Computed values

GGA-PBEsol gives MnRh2Al (space group P4/mmm, tetragonal) an enthalpy of formation of -0.63 eV atom⁻¹.

r²SCAN gives ordered CdS0.4Se0.2Te0.4 (space group Cm, monoclinic) an enthalpy of formation of -0.67 eV atom⁻¹.

LDA predicts that ZnSc2O (space group R-3m) has a N(E) within ~0.2 eV of EF of 0.594 states/eV per atom, a Fermi velocity averaged over the Fermi surface of 3.125 10⁵ m/s, a G_Hill of 64.19 GPa, a Young's modulus (Voigt–Reuss–Hill average) of 163.2 GPa, a stiffness matrix element C11 of 225.7 GPa and a stiffness matrix element C12 of 56.10 GPa.

GGA-PBEsol predicts that Rh5AgP (space group P4/mmm, tetragonal) (lattice fixed to that of Pd5AgP) has an optical reflectance for 589 nm light of 65.56 %, a refractive index at a wavelength of 589 nm of 2.022, an extinction coefficient k at 589 nm of 3.789, a refractive index at a wavelength of 193 nm of 1.145 and an extinction coefficient k at 193 nm of 1.773.